Computed values

With DFT-r2SCAN, we obtain for an O atom (of a hydroxyl; neighbours Ga at 1.93 Å (which has 5 O), In at 2.14 Å (6 O); H at 0.977 Å; 0.98 Å from the defect) at interstitial H (charge -1; as a hydroxyl; nearest metals In at 2.6 Å, Ga at 2.6 Å, In at 2.7 Å, Ga at 2.8 Å and In at 2.8 Å) in amorphous indium gallium zinc oxide with an atomic ratio of In:Ga:Zn = 2:3:1 (remark: not checked against measurements; a learned potential made the glass; metals trap two of the electrons, and in HSE06 such forms are almost never as stable as charge +1; includes a lasting rearrangement of the glass; without the cell's charged background, about 0.2 eV higher per unit of positive charge; with the core hole its sign may differ) a ΔEB(O 1s, initial state) with respect to the pristine-film O average of -0.25 eV and a defect-induced initial-state shift in the O 1s binding energy of the same atom of -0.47 eV.
With DFT-r2SCAN, we obtain for an O atom (bonded to 1 In and 2 Ga; 3.16 Å from the defect) at an O vacancy (charge 0; the missing O was bonded to 1 In and 2 Ga; nearest metals In at 1.4 Å, Ga at 1.5 Å, Ga at 2.5 Å, In at 3.4 Å and Ga at 3.6 Å) in amorphous In-Ga oxide (In:Ga = 1:5) (remark: not checked against measurements; a learned potential made the glass; with the core hole its sign may differ) a ΔEB(O 1s, initial state) with respect to the pristine-film O average of -0.01 eV and a defect-induced initial-state shift in the O 1s binding energy of the same atom of -0.21 eV.